Calculated properties

With r2SCAN with semicore states, we obtain for an In atom (bonded to 5 O at 2.04 to 2.43 Å) in amorphous InGaZnO$_4$ cooled from the melt at 3 K/ps (quenched, defect-free, sample ID 2) (remark: such values missed their lab check, which had only other elements; a learned potential made the glass) a quadrupole coupling C_Q of ¹¹⁵In of 231 MHz.